DFT results

crystal & space group & system & functional & result & expt. \\
\hline
L21 MnFe2Si & - & - & SCAN & density of states within about 0.2 eV of the Fermi energy 0.904 states/eV per atom; Fermi velocity averaged over the Fermi surface 1.492 10⁵ m/s; spin polarization around the Fermi energy 99.92 %; largest local magnetic moment (spin contribution) 2.825 μB & - \\
orthorhombic Ti2ZnSn & Pmmm & at 6 GPa & DFT (PBEsol) & density of states within about 0.2 eV of the Fermi energy 0.725 states/eV per atom; Fermi velocity averaged over the Fermi surface 3.337 10⁵ m/s & - \\
TiMo2S6 & - & two-dimensional (2D) nanosheet & RPBE & density of states within about 0.2 eV of the Fermi energy 0.227 states/eV per atom & - \\
fcc Ir & - & - & TPSS & density of states within about 0.2 eV of the Fermi energy 0.898 states/eV per atom; Fermi velocity averaged over the Fermi surface 7.967 10⁵ m/s & - \\
L10 CoFe & P4/mmm & at 7.5 GPa & r2SCAN meta-GGA & density of states within about 0.2 eV of the Fermi energy 0.370 states/eV per atom; spin polarization around the Fermi energy -26.68 %; largest local magnetic moment (spin contribution) 3.036 μB & CoFe (CuZn type, Pm-3m) at ambient pressure: ordered moment = 3 μB (for Fe, ordered state) \\
cubic MoP & Fm-3m & - & WC & density of states within about 0.2 eV of the Fermi energy 1.219 states/eV per atom; Fermi velocity averaged over the Fermi surface 3.828 10⁵ m/s; ΔE relative to the WC-type structure 672.6 meV atom⁻¹ & - \\
orthorhombic Ni5CuBi2 & Amm2 & - & DFT (PBE) & density of states within about 0.2 eV of the Fermi energy 1.013 states/eV per atom & - \\
Au2CuInSn4 & P2/m & - & r²SCAN+D3(BJ) & density of states within about 0.2 eV of the Fermi energy 0.401 states/eV per atom & - \\
tetragonal Nb2Pt3Co3 & P-4m2 & on the lattice of Nb2Ru3Co3 & DFT (PBEsol) & density of states within about 0.2 eV of the Fermi energy 0.572 states/eV per atom; spin polarization around the Fermi energy -31.48 %; largest local magnetic moment (spin contribution) 0.391 μB & - \\
monoclinic ZrPtNi2Si4 & Pm & - & TPSS & density of states within about 0.2 eV of the Fermi energy 0.377 states/eV per atom & - \\
orthorhombic HfTa2Si6 & C222 & - & DFT (PBEsol) & density of states within about 0.2 eV of the Fermi energy 0.211 states/eV per atom & - \\
ZrTiN2 & P4/mmm & - & DFT (PBE) & density of states within about 0.2 eV of the Fermi energy 0.406 states/eV per atom; Fermi velocity averaged over the Fermi surface 7.454 10⁵ m/s & - \\